DFT results

Be2BiBr [P3m1], on the lattice of Be2BiI by LDA (VWN) → calculated bandgap energy 0.00 eV
TaScB4 [Pmmm], (001) in-plane biaxial strain of -0.5% by PBE → calculated bandgap energy 0.00 eV
AlGaIn4As6 [P3m1] by HSE06 → calculated bandgap energy 0.76 eV
AlIn3SbP3 [R3m] by HSE06 → calculated bandgap energy 0.95 eV
Cs2CuScCl6 [P-3m1] by B3LYP → calculated bandgap energy 3.85 eV
cubic perovskite NbSrO3, +1% equibiaxial strain in (001), other strain components zero by WC → calculated bandgap energy 0.00 eV
CdAs2O6 [P-31m], +0.75% biaxial strain in the (0001) plane by LAK → calculated bandgap energy 2.95 eV
Ca2SSe [P-6m2] by PBE → calculated bandgap energy 2.62 eV